First-principles data

| crystal | space group | functional | remark | result |
|---|---|---|---|---|
| Si2GeSn | P-4m2, No. 115 | DFT (PBEsol) | without LO-TO splitting | highest optical phonon frequency at Γ 373 cm^-1 |
| NbCu | P-6m2, No. 187 | SevenNet-0 (machine-learned potential) | - | elastic constant C11 120.0 GPa; elastic constant C12 156.8 GPa; elastic constant C13 114.9 GPa; elastic constant C33 317.4 GPa; elastic constant C44 32.05 GPa |